DFT results

MoTaS2Se2 (P3m1) was studied in PET-OMAD-S (machine-learned potential) (remark: doubtful: it includes the strain energy of another functional's geometry), where its formation energy equals -0.9 eV/atom.
Within PBE+D3(BJ), MoSSe (P3m1) is found to have a formation energy of -0.8 eV/atom.
Ba2PbTiO6 (P4mm) was studied in MACE-MPA-0 (machine-learned potential), where its formation energy equals -2.5 eV/atom.
In4BAl3N8 (Cm) was studied in LDA (remark: doubtful: it includes the strain energy of another functional's geometry), where its formation energy equals -0.7 eV/atom.
ordered Ta0.4Nb0.6P (C2/m) was studied in GGA-PBEsol, where its formation energy equals -0.6 eV/atom.
Within RPBE, AgGaSSe (Pc) (ordered, space group P1, 50% unlike pairs) is found to have a formation energy of -0.5 eV/atom.
Zn3SSeTe (P3m1) was studied in GGA-PBEsol, where its formation energy equals -0.3 eV/atom.
Within PBE+D3(BJ), Sc2SeTe2 (R-3m) is found to have a formation energy of -1.3 eV/atom.
ordered SnS1.5Se0.5 (P-3m1) was studied in optB86b-vdW (remark: doubtful: it includes the strain energy of another functional's geometry), where its formation energy equals -0.2 eV/atom.
Hf3SnSe8 (C2/m) was studied in LDA, where its formation energy equals -0.9 eV/atom.
Within GGA-PBEsol, Ca2SO (P4/mmm) is found to have a formation energy of -2.4 eV/atom.
ordered Cd0.8Hg0.2Se (I-4m2) was studied in GGA-PBEsol, where its formation energy equals -0.5 eV/atom.
HfTiNbN3 (P-3m1) was studied in r²SCAN, where its formation energy equals -1.7 eV/atom.
V10Ga3Sn3 (P-62m) was studied in GGA-PBE, where its formation energy equals 0.0 eV/atom.
ZrOSe (F-43m) was studied in r²SCAN, where its formation energy equals -1.7 eV/atom.
An isolated sheet of ordered HfS1.5Se0.5 was studied in GGA-PBEsol, where its formation energy equals -1.6 eV/atom.